Within GGA-PBEsol, Zr2Ti2PdAu (I-4m2) is found to have an average volume per atom of 18.1 Å³/atom.
the (010) NiV2Se4 surface (C2/m) (8.3 Å film) was studied in r²SCAN, where its average nearest-neighbour interatomic distance equals 2.365 Å, its slab thickness between the outermost nuclei equals 7.457 Å and its shortest nearest-neighbor distance equals 2.281 Å.
the (100) Mo2RuNi surface (I4/mmm) (5.7 Å film) was studied in HSE, where its WF equals 4.34 eV.
Within r2SCAN+rVV10, Cs2MnZnF6 (Fm-3m) is found to have a largest single-site spin moment (m_max) of 4.461 μ_B.
A neutral Ir interstitial in BaPtIrGe2 (I-4m2) (25-atom cell) was studied in GGA-PBEsol, where its average DOS within approximately ±0.4 eV of the Fermi level equals 0.377 states/eV per atom.
Within GGA-PBEsol, Au on the Co site in FeCo2Ga (Fm-3m) (1 in 16) is found to have a substitution energy E_sub of 1.40 eV.
Within BEEF-vdW, the (010) Ba2SrIn2As4 surface (C2/m) (8.7 Å film) is found to have a VBM depth below vacuum of 3.36 eV.
AgCu2Al (P4mm) was studied in r2SCAN+D3(BJ)+SOC (remark: doubtful: it includes the strain energy of another functional's geometry), where its formation energy equals -0.05 eV/atom.
Within GGA-PBEsol, WIr2Al (P4/mmm) is found to have an elastic constant C33 of 440.5 GPa, an elastic constant C44 of 204.5 GPa, a ν_VRH of 0.249, a longitudinal sound velocity v_l (polycrystalline) of 5.534 km s⁻¹, a polycrystalline transverse sound velocity of 3.198 km s⁻¹ and a θ_D from the mean sound velocity of 438.1 K.
As measured, Si0.8C0.2 (alloy, amorphous) has a band gap of 2.0 eV (film, plasma-deposited from SiH4 and C2H4). Within HSE, Si4C (C2) is found to have a calculated width of the largest electronic gap close to E_F of 1.093 eV and a calculated energy gap between occupied and unoccupied states of 1.093 eV.
Within GGA-PBEsol, the (110) Y2PdGa surface (P4/mmm) (4.9 Å film) is found to have a surface energy of 1.21 J m⁻².
Within r²SCAN, the (100) surface of LaSe2 (Immm) (8.6 Å film) is found to have an average nearest-neighbour interatomic distance of 2.704 Å, a slab thickness between the outermost nuclei of 6.917 Å and a shortest nearest-neighbor distance of 2.380 Å.
Within HSE, the (11-20) BaLaPd2P2 surface (P-3m1) (4.2 Å film) is found to have a WF of 3.10 eV.
the (10-10) Ba2Ag3In6 surface (P-62m) (7.4 Å film) was studied in r²SCAN, where its surface energy equals 0.67 J m⁻².
TaSb (P213) was studied in r²SCAN, where its calculated density equals 12.66 g/cm³, its average nearest-neighbour interatomic distance equals 2.760 Å, its lattice parameter a equals 5.416 Å and its average distance d_avg from Ta to the 13 nearest atoms equals 3.098 Å.
Cu2InSn (Pmmn) was studied in r2SCAN+D3(BJ), where its average volume per atom equals 18.1 Å³/atom.
P on the Se site (4-fold site) in Chevrel-phase Mo6BiSe8 (1 in 16) was studied in r²SCAN (remark: doubtful: the cells may differ in a second way, such as a distortion that only some of them made, so their differences needn't come from the stated change), where its lattice parameter a equals 9.687 Å, its lattice parameter c equals 11.77 Å and its relative change in volume per atom equals 1.251 %.
Within r2SCAN+D3(BJ), Zr on the Y site (site 1 of 2) in Y3Sc4N7 (R-3m) (1 in 9) is found to have a calculated width of the largest electronic gap close to E_F of 0.310 eV and a calculated energy gap between occupied and unoccupied states of 0.000 eV.
Within GGA-PBEsol, Ca2HfO4 (Pbam) is found to have an average volume per atom of 13.0 Å³/atom.
Within MS2, Mg7Zn (P-6m2) (remark: doubtful) is found to have an average DOS within approximately ±0.4 eV of the Fermi level of 0.318 states/eV per atom.
Experiment gives PuAl3 (Pm-3m) a = 4.262 Å (Cu3Au type). AuCu3-type PuAl3 was studied in GGA-PBEsol, where its lattice parameter a equals 4.206 Å.
CuCd2AlS4 (I-4) was studied in r²SCAN, where its elastic constant C33 equals 87.56 GPa, its elastic constant C44 equals 35.90 GPa, its ν_VRH equals 0.344, its longitudinal sound velocity v_l (polycrystalline) equals 4.984 km s⁻¹, its polycrystalline transverse sound velocity equals 2.430 km s⁻¹ and its θ_D from the mean sound velocity equals 291.9 K.
Within PET-OMat-S (machine-learned potential), CuCd2GaTeS3 (Cm) is found to have a G_Hill of 22.11 GPa, an E_VRH of 58.42 GPa, a max. Γ phonon freq. (computed cell) of 300.8 cm⁻¹, an energy relative to the composition-weighted average of CuCd2GaTe4 and CuCd2GaS4 in their I-42m forms of 27.63 meV/atom, a ν_VRH of 0.321 and a longitudinal sound velocity v_l (polycrystalline) of 4.134 km s⁻¹.
Within TASK, Rb on the Ba site (site 2 of 2) in BaTiO3 (C2221) (1 in 6) is found to have a total spin moment m_s of the cell of 1 μ_B and a largest single-site spin moment (m_max) of 0.464 μ_B.